First-principles data

Compound  System  Method  Remark  Adsorption energy of the intact molecule, negative when bound [eV]
a-HfO2 with an OH site density of 6.7 sites/nm²  trichloro(cyclopentadienyl)hafnium adsorbed on a full inhibitor layer of acetic acid (bound by AcOH + OH* → C2H3O2* + H2O; 6.7 per nm²), 1.19 nm² supercell  ωB97M-V//r²SCAN+rVV10  not checked against measurements; one patch of a glass that a learned potential made  -1.26
bare TiN(100) surface  bis(ethylcyclopentadienyl)ruthenium adsorbed on a full inhibitor layer of imidazole (bound by imidazole → C3H3N2* + ½ H2; 3.9 per nm²), less one molecule per cell,, 1.78 nm² supercell  optB88-vdW//r²SCAN+rVV10  not checked against measurements; the inhibitors move aside, over an unknown barrier  -1.60
a-SiO2 with an OH site density of 4.1 sites/nm²  tricarbonyl(trimethylenemethane)ruthenium adsorbed on a full inhibitor layer of 1,3-diisopropylimidazol-2-ylidene (bound by IiPr + H* → C9H17N2*; 0.7 per nm²), 1.45 nm² supercell  r²SCAN+rVV10  not checked against measurements; one patch of a glass that a learned potential made; the slab has a lower form  -0.68
bare (0001) face of ruthenium  bis(ethylcyclopentadienyl)ruthenium adsorbed on a full inhibitor layer of imidazole (bound by imidazole → C3H3N2* + ½ H2; 4.4 per nm²), less one molecule per cell,, 1.57 nm² supercell  rev-vdW-DF2//r²SCAN+rVV10  not checked against measurements  -0.80